Simulation summary

- trigonal CaBiTaO6 (calcium bismuth tantalum oxide) (#163): r²SCAN + SOC hole-band spin splitting 0.00 meV, linear spin-splitting coefficient for holes 0.00 eV Å, CB spin splitting 0.00 meV, spin-splitting strength α in the conduction band 0.00 eV Å
- β-MgC2O4·2H2O (#70): r²SCAN + SOC hole-band spin splitting 0.00 meV, linear spin-splitting coefficient for holes 0.00 eV Å, CB spin splitting 0.00 meV, spin-splitting strength α in the conduction band 0.00 eV Å